Calculated properties

| formula | symmetry | system | theory | remark | result |
|---|---|---|---|---|---|
| C-type Y$_2$O$_3$ | - | Zr$_\text{Y}$, on the 8a site with 6 O neighbours at a mean 2.28 Å | HSE06 | a lower state may be missing; a further charge may be stable; this method missed its lab check | highest stable charge state 1 e |
| B-Ta$_2$O$_5$ | - | Se$_\text{O}$, on the 8f site with 2 Ta neighbours at a mean 1.92 Å | r²SCAN with HSE06 band edges | a further charge may be stable | highest stable charge state 6 e; lowest stable charge state 0.00 e |
| tetragonal perovskite BaTiO$_3$ | - | C$_\text{Ba}$ | r²SCAN with HSE06 band edges | the perfect host is probably unstable at 0 K; a further charge may be stable | highest stable charge state 2 e; lowest stable charge state 0.00 e |
| ZnInGaO$_4$ | R3m, No. 160 | Ba$_\text{Ga}$ | r²SCAN with HSE06 band edges | a further charge may be stable; this method missed its lab check | highest stable charge state 0.00 e; lowest stable charge state -1 e |
| PbZrO3 | Pbam | Ca on Zr's site | DD-RSH-CAM | a further charge may be stable | highest stable charge state 0.00 e; lowest stable charge state -2 e |
| monoclinic HfO2 | P21/c | interstitial Mo | HSE06 | a lower state may be missing; a further charge may be stable; a charge may not be stable; the carriers may be the host's own; this method missed its lab check | highest stable charge state 6 e |
| ScAl$_7$N$_8$ | Cm, No. 8 | Si$_\text{Sc}$, an ordered alloy | DD-RSH-CAM | a further charge may be stable; this method missed its lab check | highest stable charge state 1 e; lowest stable charge state 0.00 e |
| sinoite (Si$_2$ON$_2$) | - | P$_\text{O}$ | DD-RSH-CAM | the carriers may be the host's own; a charge may not be stable; a further charge may be stable; this method missed its lab check | highest stable charge state 3 e |